Simulation summary

Zr5Si2Se2 in Cmce / r²SCAN / width of hyperbolic range 0.00 eV / mean interband ε2 from 800 to 2500 nm 43
CaZn2Ga4 in C2/m / r²SCAN / width of hyperbolic range 0.00 eV / mean interband ε2 from 800 to 2500 nm 44
CuNiSe4 in C2/m / r²SCAN / width of hyperbolic range 0.00 eV / mean interband ε2 from 800 to 2500 nm 53
Mg2ZrPd8 in C2/m / r²SCAN / width of hyperbolic range 0.00 eV / mean interband ε2 from 800 to 2500 nm 40
Ca2MgRh4Sb3 in P-4m2 / r²SCAN / width of hyperbolic range 0.00 eV / mean interband ε2 from 800 to 2500 nm 33
BaAu6Sb4 in P-6 / r²SCAN / width of hyperbolic range 0.00 eV / mean interband ε2 from 800 to 2500 nm 44
Sr2Pt4AuSn3 in P-4m2 / r²SCAN / width of hyperbolic range 0.00 eV / mean interband ε2 from 800 to 2500 nm 32
Mg5Ag2Ga2 in C2/m / r²SCAN / width of hyperbolic range 0.00 eV / mean interband ε2 from 800 to 2500 nm 57
Sc2Sn3Bi in I41/amd / r²SCAN / width of hyperbolic range 0.00 eV / mean interband ε2 from 800 to 2500 nm 46
LaNi2PtB in Imma / r²SCAN / width of hyperbolic range 0.00 eV / mean interband ε2 from 800 to 2500 nm 40
TiFe6Ge in P4/mmm / r²SCAN / width of hyperbolic range 0.00 eV / mean interband ε2 from 800 to 2500 nm 43
Fe4Co in I4/mmm / r²SCAN / width of hyperbolic range 0.00 eV / mean interband ε2 from 800 to 2500 nm 20
Ba2AuZn5 in Cmcm / r²SCAN / width of hyperbolic range 0.00 eV / mean interband ε2 from 800 to 2500 nm 54
La3MgGa2 in P-3m1 / r²SCAN / width of hyperbolic range 0.00 eV / mean interband ε2 from 800 to 2500 nm 36
BaLa2Ni in R3m / r²SCAN / width of hyperbolic range 0.00 eV / mean interband ε2 from 800 to 2500 nm 38
YScRu in I4mm / r²SCAN / width of hyperbolic range 0.15 eV / mean interband ε2 from 800 to 2500 nm 28